First-principles data

Calculations on Ba₇BrClF₁₂ (space group No. 174) with r2SCAN yield an average Bader volume of Ba of 23.6 Å3, an average Bader volume of Br of 35.1 Å3, an average Bader volume of Cl of 31.5 Å3 and an average Bader volume of F of 15.2 Å3.